Computed values

Cs3AuTe (P63/mmc), at 4 GPa
functional: PBE
computed energy band gap: 0.21 eV

TiIrO4 (I-4m2), +2% uniaxial strain along [110]
functional: CHGNet 0.3.0 (machine-learned potential)
E(ε) − E(0): 1.165 meV/atom
σ (uniaxial, tension positive): 1.496 GPa

TaS2 (R-3m)
functional: rev-vdW-DF2
a-axis lattice constant: 3.349 Å
cell length c: 18.17 Å
ρ: 6.918 g/cc
mean nearest-neighbor separation: 2.474 Å
expt.: TaS2 (hexagonal): density 6.86 g/cm³ (298 K)

TlInS2-II (R-3m), +4.5% shear strain between [0001] and [11-20]
functional: LDA
E(ε) − E(0): 4.363 meV/atom
shear stress: 1.353 GPa

BaSrNb2O6 (Fm-3m)
functional: SevenNet-0 (machine-learned potential)
E_form: -2.80 eV atom⁻¹

ordered Ba₀.₅Ca₀.₅TiO₃ (#123), +2% [001] uniaxial strain
functional: PBEsol
computed direct gap Eg,dir: 1.830 eV

LiCaGaAs2 (P3m1), -2.4% biaxial strain in the (0001) plane
functional: r²SCAN
remark: doubtful: the gap is so narrow that the bands may be crossed or inverted
computed energy band gap: 0.11 eV

Ti₃Ni₃Al₂ (#6)
functional: r²SCAN
remark: doubtful: it includes the strain energy of another functional's geometry
E_form: -0.41 eV atom⁻¹

MnFeCoNi₅ (#25), +3.6% equibiaxial strain in (001)
functional: PBEsol
V/N: 11.0 Å3/atom

rock-salt GeC (Fm-3m), +3% biaxial strain in the (001) plane
functional: r²SCAN
ρ: 6.602 g/cc
mean nearest-neighbor separation: 2.123 Å
shortest bond length from C to its first coordination sphere: 2.123 Å
maximum distance from C to its first-shell neighbors: 2.239 Å
lattice strain Δd/d0 of the (001) planes: -2.371 %

La3Tl (Pm-3m), -1.2% biaxial strain in the (001) plane
functional: MS2
electronic density of states near the Fermi level (within about 0.2 eV): 1.339 states/eV per atom
⟨vF⟩: 2.843 10⁵ m/s

FePtNi (#156), +2% biaxial (0001) strain at constant perpendicular cell length
functional: r²SCAN
electronic density of states near the Fermi level (within about 0.2 eV): 0.822 states/eV per atom
⟨vF⟩: 4.129 10⁵ m/s
degree of spin polarisation around EF: -59.67 %
max. atomic spin moment ms: 3.109 μB

wurtzite AlAs (#186), uniaxial ε_[1-100] = +1.5%, ε⊥ = 0
functional: PBE
E(ε) − E(0): 1.979 meV/atom
σ (uniaxial, tension positive): 1.803 GPa

Mo5B2Si (I4/mcm), -1.2% biaxial strain in the (001) plane
functional: r²SCAN
electronic density of states near the Fermi level (within about 0.4 eV): 0.573 states/eV per atom
E(ε) − E(0): 5.482 meV/atom
mean in-plane normal stress in the tension-positive convention: -6.028 GPa

LiAsF₆ (#148)
functional: PBEsol
me*: 1.22 m_e

HfTaCSi (R3m)
functional: PBEsol
electronic density of states near the Fermi level (within about 0.2 eV): 0.558 states/eV per atom
⟨vF⟩: 4.561 10⁵ m/s